Calculated properties

At the r2SCAN meta-GGA level, Ni7SbP2 (I4/mmm) shows a NN Ni–P separation of 2.22 Å and a NN Ni–Sb separation of 2.61 Å.